DFT results

[DFT-r2SCAN] Co4InS8 [F-43m, No. 216]: lightness (L*) = 68, a* = -2, CIELAB b* = 2, metric chroma C*_ab = 3